MEAM (force field) gives Rh (space group P63/mmc) (+1% biaxial strain in the (0001) plane) a strain-induced change in total energy of 4.959 meV/atom and an avg. in-plane stress (+ = tension) of 5.646 GPa.